DFT results

At the DFT-PBEsol level, the point defect Ti_V× in a sheet of TiV₂Se₆ (27-atom cell) (remark: doubtful) shows a total spin magnetic moment of the cell of 3.344 μB.
According to r²SCAN+rVV10, Pb₃CdS₄ (space group #44) has a direction-averaged hole mass mh (harmonic mean) of 0.244 m₀.
At the HSEsol level, a (110)-oriented film of Fe₄PtNi (about 8 Å thick (on the ordered crystal's own axes), with Cu for the outermost Fe) shows a DOS within ~0.2 eV of EF of 0.344 states/eV per atom, a degree of spin polarisation around EF of -35.20 % and a highest spin magnetic moment among all atomic sites of 3.275 μB.
According to DFT-r2SCAN, SrAuIn (space group #62) has a volume of 26.3 Å³ per atom.